Formula; Case; Theory; Remark; Result
(0001) face of beta-Si₃N₄ bearing 6.0 NH₂ and 6.0 NH species per square nanometre; "C atom (in C10H24N3W; bonded to N and 3 C; one of 2 alike) of the adsorbed product of the step N-H* + W(NtBu)2(NMe2)2 → N-W(NtBu)2(NMe2)* + HNMe2, coverage 0.67 × 10¹⁴ cm⁻²"; PBEsol ΔSCF on r2SCAN+rVV10 geometries; "its lab check passed, but had no case like this; the product may have lower forms"; C 1s core-level binding energy (CLBE, from the surface's pre-adsorption vacuum level, aligned to one measured peak) 290.22 eV
bare β-Ga2O3(010); "C atom (in C2H5S; bonded to 3 H and C) of reacted EtSH (split into C2H5S (on Ga) and H (on O)), coverage 0.73 per nm²"; PBEsol ΔSCF on r2SCAN+rVV10 geometries; "its lab check passed, but had no case like this; the surface is metastable, as it has a lower form; other products may be lower"; C 1s core-level binding energy (CLBE, from the surface's pre-adsorption vacuum level, aligned to one measured peak) 290.65 eV
H-terminated Si(110) (one H per top-layer Si atom); "C atom (in CHF2; bonded to H and 2 F, and to Si of the surface) of reacted CF2 (turned into CHF2 (with H from the slab, on Si)), coverage 0.80 × 10¹⁴ cm⁻²"; r2SCAN ΔSCF on r2SCAN+rVV10 geometries; other products may be lower; C 1s core-level binding energy (CLBE, from the surface's pre-adsorption vacuum level, aligned to one measured peak) 292.90 eV
non-crystalline SiO₂ carrying 4.1 OH per nm² of surface; "C atom (bonded to 3 H and O; one of 4 alike) of intact adsorbed Ti(OMe)4, coverage 0.69 × 10¹⁴ cm⁻²"; r2SCAN ΔSCF on r2SCAN+rVV10 geometries; "its lab check passed, but had no case like this; one small patch, and a learned potential made the glass; the surface is metastable, as it has a lower form"; C 1s core-level binding energy (CLBE, from the surface's pre-adsorption vacuum level, aligned to one measured peak) 292.11 eV
gaseous 1-dimethylamino-2-propanol (Hdmap); C atom (bonded to H, O and 2 C), isolated, in vacuum; PBEsol ΔSCF on r2SCAN+rVV10 geometries; -; "EB(C 1s) (E_vac = 0, calibrated to one experimental line) 291.92 eV; C 1s XPS peak shift in binding energy, referenced to C with 4 bonded H neighbours in CH₄ vapour 1.08 eV"
non-crystalline InGaZnO₄ carrying 6.9 OH per nm² of surface; "C atom (in C2H6Si; bonded to 3 H and Si; C-Si 1.88 Å) of the adsorbed product of the step O-H* + O-SiMe2(NMe2)* → (O)2SiMe2* + HNMe2 (earlier: SiMe2(NMe2)2 binds at O-H and loses NMe2 as HNMe2), coverage 0.86 × 10¹⁴ cm⁻²"; HSE06 ΔSCF on r2SCAN+rVV10 geometries; "its lab check passed, but had no case like this; one small patch, and a learned potential made the glass; the surface is metastable, as it has a lower form; the product may have lower forms"; C 1s core-level binding energy (CLBE, from the surface's pre-adsorption vacuum level, aligned to one measured peak) 288.83 eV
Ru(0001), with a quarter layer of O in hcp hollows (2×2); "C atom (bonded to O and W, and to 3 Ru of the surface; one of 3 alike) of intact adsorbed W(CO)6, coverage 0.99 per nm²"; r2SCAN ΔSCF on r2SCAN+rVV10 geometries; "its lab check passed, but had no case like this; at best metastable, as a reacted form is lower"; binding energy Eb of the carbon 1s level with respect to the Fermi energy after calibration to one experimental line 285.36 eV
Ir(111)-(2×2) with 0.25 ML of O in fcc sites; "C atom (bonded to 3 H and Si; C-Si 1.86 Å; one of 3 alike) of intact adsorbed SiMe4, coverage 0.98 × 10¹⁴ cm⁻²"; PBEsol ΔSCF on r2SCAN+rVV10 geometries; "its lab check passed, but had no case like this; the hole is probably overscreened in this small cell"; binding energy Eb of the carbon 1s level with respect to the Fermi energy after calibration to one experimental line 283.55 eV